Within r²SCAN+rVV10, polar orthorhombic (Pca21) Hf0.75Zr0.25O2 (stress-free, one quasi-random Hf24Zr8O64 cell, uniform polarization reversal with oxygen crossing the cation planes, through Pbcm) (remark: not checked against measurements) is found to have an energy barrier to polarisation reversal, ΔE_b of 157.8 meV per formula unit and a spontaneous polarisation along c, taken as half the switched charge of 67.8 μC cm⁻².
A Ga atom (neighbours O at 1.90, 1.91 and 1.91 Å; H at 2.13 Å; nearest metal Ga at 2.96 Å; 1.97 Å from the defect) with the most spin in its sphere at an O vacancy holding one H (charge 0; as H on metal; the missing O was bonded to 3 Ga; nearest metals Ga at 1.8 Å, Ga at 2.0 Å, Ga at 2.2 Å, Ga at 3.2 Å and Ga at 3.3 Å) in a-Ga2O3 was studied in r²SCAN (remark: a learned potential made the glass; this form is never the stable one in HSE06), where its N_s↑ − N_s↓ in the atom's PAW sphere equals 0.227 electrons, its p-projected spin density integrated over the atomic PAW sphere equals 0.124 electrons and its d component of the site-projected spin magnetisation (PAW sphere) equals -0.004 electrons.
Within harmonic transition-state theory on optB88-vdW//rev-vdW-DF2, the reaction C2H6* → 2 CH3* on Si/Ti-terminated C54-TiSi2(131) (axes a < b < c) (remark: the same calculation in rev-vdW-DF2 missed its lab check on barriers) is found to have a base-10 logarithm of the forward reaction rate constant in s⁻¹ at 200 °C of -10.1, a base-10 logarithm of the forward reaction rate constant in s⁻¹ at 300 °C of -6.2, a base-10 logarithm of the forward reaction rate constant in s⁻¹ at 400 °C of -3.5, a base-10 logarithm of the per-site reverse rate constant in s⁻¹ at 300 °C and unit coverages of -5.0 and a log10 of the reactive sticking probability at 300 °C of -16.1.
O* on Mo(110) with 12.5 pre-adsorbed CO* per nm² (slab area 1.12 × 10⁻¹⁴ cm² per cell) was studied in rev-vdW-DF2, where its minimum bond length from adsorbed-species oxygen to surface molybdenum equals 1.97 angstrom.
Within rev-vdW-DF2, the reaction Al(CH3CH(CH2)CH3)(dmap)* → Al(CH3CH(CH2)CH3)* + dmap* on Al/Ni-terminated NiAl(110) (dmap: 1-dimethylamino-2-propoxide) (remark: this method missed its lab check; the saddle has no imaginary mode on a rigid slab; a much lower path may exist; DFT didn't follow the whole path) is found to have a barrier height from the adsorbed reactant to the transition state of 1.36 eV.
A surface Ti atom (bonded to 5 O, and to N of the adsorbate; 1.4 Å below the adsorbate-free surface's top heavy atom) beside reacted Hf(NMe2)4 (turned into C8H25HfN4 (with H from the slab, on O and Ti)) on hydroxylated anatase TiO2 (001) facet with 4.7 singly coordinated OH groups per nm² (coverage = 0.78/nm2) was studied in r²SCAN ΔSCF on r²SCAN+rVV10 geometries (remark: its lab check passed, but had no case like this; the real surface's full reconstruction is left out; other products may be lower; less sure for a transition metal in a compound), where its ΔBE_initial(Ti 2p3/2) vs. substrate peak equals -0.26 eV.
polar orthorhombic Hf0.5Zr0.5O2 (space group 29) with cation-site La at 6.25% and compensating O vacancies on 1.56% of the O sublattice ((111) film, in-plane biaxial strain -1%, a single quasi-random Hf15Zr15La2O63 configuration, best (lowest) unconstrained path found for reversing P in 32 f.u.) was studied in HSE06 on r²SCAN+rVV10 geometries, where its calculated band gap (at the transition state) equals 5.18 eV.
Within transition-state theory on HSE06-D3(BJ)//r²SCAN+rVV10, TiCl4 adsorbed on a full inhibitor layer of acetic acid (bound by AcOH + OH* → C2H3O2* + H2O; 3.4 per nm²) on amorphous SiO2 surface bearing 4.1 OH groups per nm² (surface cell area 1.45 nm², p = 10 Pa) (remark: not checked against measurements; one patch of a glass that a learned potential made; the slab has a lower form; with estimated vibrations) is found to have a log₁₀ of the equilibrium fractional surface coverage of the undissociated molecule at 250 °C, reactions excluded of -5.1.
the aqueous conversion of [Pb(C2H4NO2)(H2O)3]⁺ (roughly square pyramidal, singlet, ligand bound by 1 amine N and 1 carboxyl O) to [Pb(C2H4NO2)(H2O)2]⁺ (seesaw, singlet, ligand bound by 1 amine N and 1 carboxyl O) (balanced by liquid water; ligand, in any protonation state: glycinate) was studied in PBE0-D3(BJ)/SMD//B3LYP-D4 with no outer waters (remark: not checked against measurements), where its standard free energy change ΔG° at 25 °C equals -8.0 kJ mol⁻¹.
Within RPBE on r²SCAN geometries, the recoil ejection of F from the surface of pristine TiN(100) after an uptake of 11.2 F atoms nm⁻² (outward normal impulse on an outermost fluorine atom bound to 1 surface titanium atom, 0.71 nm² simulation cell at 0 K) (remark: not checked against measurements) is found to have a neutral F removal energy at frozen geometry of 5.21 eV.
Within harmonic transition-state theory on optB88-vdW//rev-vdW-DF2, the reaction CH3C* → CH3* + C* on Al/Sc-terminated Al3Sc(111) (remark: the same calculation in rev-vdW-DF2 missed its lab check on barriers) is found to have a base-10 logarithm of the forward reaction rate constant in s⁻¹ at 200 °C of -3.8, a base-10 logarithm of the forward reaction rate constant in s⁻¹ at 300 °C of -0.7 and a base-10 logarithm of the forward reaction rate constant in s⁻¹ at 400 °C of 1.5.
An O atom (bonded to 2 Ga and 1 Zn; 3.17 Å from the defect) at interstitial H (charge -1; as H on metal; nearest metals In at 1.8 Å, Zn at 2.2 Å, Zn at 2.9 Å, Zn at 2.9 Å and Ga at 3.1 Å) in a-InGaZnO (In:Ga:Zn = 1:3:2) was studied in HSE06 on r²SCAN geometries (remark: such values missed their lab check; a learned potential made the glass; usually not the lowest form at this charge; includes a lasting rearrangement of the glass), where its ¹⁷O quadrupole coupling constant (C_Q) equals 4.67 MHz.
a shorted capacitor of wurtzite Al0.67Sc0.33N (0001) on Ti-ended TiN(111) and under Al(111) (8 cation planes thick, ordered alloy with zigzag chains of the rarer cation, rock-salt TiN and fcc Al strained to fit the film, abrupt single-domain model, polarized toward the top interface, planes counted from the interface that the polarization points away from) was studied in r²SCAN+rVV10 (remark: not checked against measurements; the bottom electrode is strained by up to 5.6%), where its DOS(E_F) of cation plane 1 equals 0.056 per eV per cation, its DOS(E_F) of cation plane 2 equals 0.0073 per eV per cation, its DOS(E_F) of cation plane 3 equals 0.00081 per eV per cation, its DOS(E_F) of cation plane 4 equals 0.00010 per eV per cation, its DOS(E_F) of cation plane 5 equals 0.00017 per eV per cation and its DOS(E_F) of cation plane 6 equals 0.00063 per eV per cation.
Within HSE, a C substitutional paired with an interstitial Cr atom (C_Si–Cr_i) in silicon (Si) (charge 0, spin 2, about Cs symmetry, nucleus: Si with 4 Si at 2.35 to 2.38 Å, 5.02 Å from the atom with the most spin, mean of 2 alike) is found to have a spin-up minus spin-down electron count in the atom's Voronoi cell of 0.012 electrons, a N_s↑ − N_s↓ in the atom's PAW sphere of 0.002 electrons, a p-projected spin magnetization within the atom's PAW sphere of 0.002 electrons and a N_d↑ − N_d↓ in the atom's PAW sphere of 0.001 electrons.
Al(acac)Cl adsorbed on Al-terminated RuAl(100) (acac: acetylacetonate) was studied in r²SCAN+rVV10//rev-vdW-DF2 (remark: the same calculation in rev-vdW-DF2 missed its lab check), where its reaction energy of formation from solid aluminum and the gases CH4, H2O, HCl and H2 equals 0.63 eV.
Within a collision-limit estimate on ωB97M(2)//PBE0-D3(BJ), the gas-phase reaction GeMe3(NHMe) → GeMe3 + NHMe (remark: not checked against measurements) is found to have a log₁₀ of the upper-bound high-pressure-limit rate coefficient in s⁻¹ at 200 °C of -19.6, a log₁₀ of the upper-bound high-pressure-limit rate coefficient in s⁻¹ at 300 °C of -12.9 and a log₁₀ of the upper-bound high-pressure-limit rate coefficient in s⁻¹ at 400 °C of -8.2.
Sb incorporated on the In sublattice (SbIn) in cubic ordered In0.75Al0.25As [No. 215] (ordered phase of the alloy) was studied in r²SCAN+rVV10 with HSE06 band edges (remark: spin-orbit coupling matters here, and is left out), where its (+2/+1) CTL above the VBM equals 0.61 eV, its (+2/+1) CTL below the CBM equals 0.43 eV, its (+1/0) CTL above the VBM equals 1.00 eV and its (+1/0) CTL below the CBM equals 0.04 eV.
Within ωB97X-D3(BJ), the gas-phase oxidative addition of SiH2Cl2 to Ru(CH2CHCHCH2)(CO)2 to form Ru(CH2CHCHCH2)(SiH2Cl)Cl(CO)2 is found to have a product Si-Cl distance for the bond that was broken of 2.58 angstrom, a Si–Cl Mayer bond order in the product (broken bond) of 0.33, a new Ru–Si bond length in the product of 2.41 angstrom, a MBO(Ru–Si) for the new bond in the product of 0.69, a new Ru–Cl bond length in the product of 2.40 angstrom and a MBO(Ru–Cl) for the new bond in the product of 0.75.
tetragonal AlZr2 [No. 140] ((100) single crystal, transport along [001], fully diffuse surface scattering (p = 0)) was studied in r²SCAN + a Boltzmann size-effect model (remark: not checked against measurements; its bulk resistivity comes from a calculation that missed its lab check), where its resistivity of a 5 nm wide square wire at 295 K equals 43.1 μΩ-cm, its resistivity of a 10 nm wide square wire at 295 K equals 37.1 μΩ-cm and its resistivity of a 20 nm wide square wire at 295 K equals 34.3 μΩ-cm.
AlClF2 on Al-terminated Al3Ti(110) was studied in rev-vdW-DF2 (remark: this method missed its lab check), where its adsorption energy (negative values indicate binding) equals -2.19 eV and its formation energy w.r.t. Al(s) + HCl(g) + HF(g) + H2(g) equals -5.68 eV.
wurtzite-type AlN with yttrium substituted on 41.7% of the cation sites (zero stress, single Al28Y20N48 SQS, lowest-energy unconstrained switching path found, 48 f.u. reversed) was studied in HSE06 on r²SCAN+rVV10 geometries, where its calculated band gap (at the transition state) equals 3.37 eV.
N incorporated on the O sublattice (NO) in monoclinic IGZO (InGaZnO4) [No. 10] (cation-ordered structure, lowest-energy configuration for each charge state) was studied in DD-r²SCAN (remark: not checked against measurements), where its relaxation volume ΔV_rel of the -1 charge state, Fermi energy at the valence band edge equals 1.2 Å³, its relaxation volume in charge state -1 with the Fermi level at the conduction band minimum equals -2.5 Å³, its dE_f/dε_∥ ((001) biaxial strain, tension positive, charge state -1, E_F = E_VBM) equals -70 meV/% and its dE^f/dε under [100] uniaxial tension, charge state -1, E_F = E_V equals -18 meV/%.
Within r²SCAN, Al at the Σ7 (321)[-111] symmetric tilt grain boundary in fcc Cu (one solute atom per 0.96 nm²) (remark: only its sign was checked against measurements) is found to have a change in ideal work of separation per segregant atom, Rice-Wang thermodynamic model, segregant at its most favourable site on either fracture surface (negative if embrittling) of 0.00 eV and a Δ(2γ_int), solute at its most stable site on either fracture surface of 0.00 J/m2.
the gas-phase dissociation Nb(NtBu)Cl → Nb(NtBu) + Cl was studied in r²SCAN-D4//ωB97X-D3(BJ) (remark: not checked against measurements), where its BDE at 0 K equals 4.73 eV.